Calculated properties

Calculations on gaseous VCl3I (name: trichloroiodovanadium) with ωB97M-V//ωB97X-D3(BJ) yield a proportion of V 3d character in the extra electron's orbital in the optimised anion structure of 72 %, a proportion of Cl 3p character in the extra electron's orbital in the optimised anion structure of 18 %, a proportion of I 5p character in the extra electron's orbital in the optimised anion structure of 8 % and an RMS radius of the excess-electron orbital in the relaxed anion of 1.5 Å.

Calculations on gaseous V(SH)4 (name: tetrakis(sulfanyl)vanadium) with ωB97M-V//ωB97X-D3(BJ) yield a proportion of V 3d character in the extra electron's orbital in the optimised anion structure of 74 %, a proportion of S 3p character in the extra electron's orbital in the optimised anion structure of 22 % and an RMS radius of the excess-electron orbital in the relaxed anion of 1.5 Å.

Calculations on gaseous V(SH)2 (name: bis(sulfanyl)vanadium) with ωB97M-V//ωB97X-D3(BJ) yield a proportion of V 3d character in the extra electron's orbital in the optimised anion structure of 76 %, a proportion of V 4s character in the extra electron's orbital in the optimised anion structure of 23 % and an RMS radius of the excess-electron orbital in the relaxed anion of 1.5 Å.

With ωB97M-V//ωB97X-D3(BJ), we obtain for gaseous V(CF3)Cl3 (name: trichloro(trifluoromethyl)vanadium) a proportion of V 3d character in the extra electron's orbital in the optimised anion structure of 78 %, a proportion of Cl 3p character in the extra electron's orbital in the optimised anion structure of 18 % and an RMS radius of the excess-electron orbital in the relaxed anion of 1.3 Å.

Calculations on gaseous VOF3 (name: trifluorooxovanadium) with ωB97M-V//ωB97X-D3(BJ) yield a proportion of V 3d character in the extra electron's orbital in the optimised anion structure of 74 %, a proportion of F 2p character in the extra electron's orbital in the optimised anion structure of 17 %, a fraction of the relaxed anion's excess-electron orbital outside the occupied free-atom shells of 6 % and an RMS radius of the excess-electron orbital in the relaxed anion of 1.1 Å.